VIr2 (space group I41/amd), (001) surface, 11.5 Å film / r2SCAN / γ_surf: 3.46 J/m²
MgIn3Sn2 (space group Cmmm, #65), (010) surface, thickness t = 14.3 Å / SevenNet-l3i5 (machine-learned potential) / γ_surf: 0.30 J/m²
Pt2NiCu3 (space group C2/m, #12), (100) surface, thickness t = 15.6 Å / PBEsol / γ_surf: 2.24 J/m²
Ca3Al2O6 (space group I4/mmm, #139), (101) surface, thickness t = 10.8 Å / r2SCAN / γ_surf: 1.06 J/m²
ordered LaSe0.8S0.2 (space group I4/mmm, #139), (100) surface, thickness t = 8.5 Å / PBEsol / γ_surf: 1.02 J/m²
Rb2AgVSe4 (space group Fddd, #70), (100) surface, thickness t = 7.4 Å / SevenNet-0 (machine-learned potential) / γ_surf: 0.56 J/m²
Ga4AlN3P2 (space group C2, #5), (100) surface, thickness t = 11.5 Å / PBEsol / γ_surf: 2.00 J/m²
vacancy-ordered double perovskite Cs2SnBr6 (space group Fm-3m), (111) surface, 18.7 Å film / PBEsol / γ_surf: 0.07 J/m²